Simulation summary

| Compound | Space group | Case | Method | Result |
|---|---|---|---|---|
| NbW | Cmmm | -1.5% uniaxial strain along [010] | optB88-vdW | density of states N(E) averaged over approximately EF ± 0.2 eV 0.603 states/eV per atom; average vF 7.803 10⁵ m/s; strain energy per atom 2.536 meV/atom; σ_uniaxial (tensile > 0) -3.176 GPa |
| LiInIr4O8 | F-43m | (001) plane strained biaxially by +1% | DFT (PBE) | D_calc 9.511 g cm⁻³; average nearest-neighbor distance ⟨dNN⟩ 2.099 Å; distance from lithium to the closest atom in its first coordination shell 2.185 Å; distance from lithium to the furthest atom in its first coordination sphere 2.185 Å; (001) out-of-plane strain -1.233 % |
| HfTi2SiO8 | Pmm2 | - | revTPSS | theoretical minimum direct band gap 2.189 eV |
| MnCoPt3Ni3 | P-4m2 | - | DFT (PBE) | a-axis length 3.737 Å; lattice parameter c 7.554 Å; D_calc 13.78 g cm⁻³; average nearest-neighbor distance ⟨dNN⟩ 2.593 Å |